DFT results

vdW-DF3-opt2 run on CaAuGa6 (space group P4/mmm), at 15 GPa finished: density of states within about 0.2 eV of the Fermi level = 0.200 states/eV per atom
DFT-PBEsol run on VMoN2 (space group Pmma) finished: density of states within about 0.2 eV of the Fermi level = 0.481 states/eV per atom
DFT-PBEsol run on BaSi2 (barium silicide) (space group P6/mmm) finished: density of states within about 0.2 eV of the Fermi level = 0.573 states/eV per atom, mean Fermi velocity = 5.517 10⁵ m/s
OFR2 run on omega-titanium, [11-20]–[1-100] shear strain: +2.4% finished: density of states within about 0.2 eV of the Fermi level = 0.899 states/eV per atom, mean Fermi velocity = 2.130 10⁵ m/s, energy relative to the unstrained cell = 2.034 meV/atom, shear stress = 1.572 GPa